Calculated properties

| compound | case | theory | remark | result |
|---|---|---|---|---|
| TiN(111), with a full layer of NH in the places of the next N | O atom (bonded to Ru, and to Ti of the surface; one of 2 alike) of intact adsorbed RuO4, coverage 1.08 per nm² | r2SCAN+rVV10 | an idealized termination; a bond of the surface opens | bond distance R(O–Ru) 1.87 Å; oxygen–titanium bond distance to the surface 1.92 Å; height above the topmost non-hydrogen atom of the adsorbate-free surface 2.4 Å |
| chlorine-terminated silicon (111) with one chlorine atom on each outermost silicon atom | O atom (in O2Ru; bonded to Ru) of reacted RuO4 (split into ClO2Ru (with Cl from the slab, on Si) and 2 × O (on Si)), coverage = 0.87/nm2 | r2SCAN+rVV10 | other products may be lower | bond distance R(O–Ru) 1.61 Å; height above the topmost non-hydrogen atom of the adsorbate-free surface 2.5 Å |